First-principles data

Q: What does TASK give for a Si vacancy with 2 N in place of 2 C beside it near the interface of SiO2 on the polar faces of 4H-SiC (3.2 Å into the 4H-SiC from interface 1, the Si face, (0001), of 4H-SiC against SiO2) (remark: one site in one model; the same calculation in HSE06 missed its lab check)?
A: The ε(-1/-2) − E_VBM, 4H-SiC is 1.83 eV.